First-principles data

RPBE on rescaled r2SCAN geometries run on IrO2 in P42/mnm, I trapped at a vacancy of O (remark: not checked against measurements; the small cell strains the interstitial, raising its energy) finished: log10 of the vacancy concentration per host atom required to trap 50% of the I at 100 °C = -60.2, log10 of the vacancy concentration per host atom required to trap 50% of the I at 400 °C = -33.4, log10 of the vacancy concentration per host atom required to trap 50% of the I at 800 °C = -21.0